First-principles data

## CuSSe<sub>2</sub>SnY (space group Cc), +1.2% biaxial strain in the (100) plane
DFT (PBEsol) results
remark: without LO-TO splitting
maximum zone-center phonon frequency (no LO-TO splitting): 264 1/cm

## SiZr (space group Pm-3m)
DFT (PBEsol) results
remark: without LO-TO splitting
maximum zone-center phonon frequency (no LO-TO splitting): 235 1/cm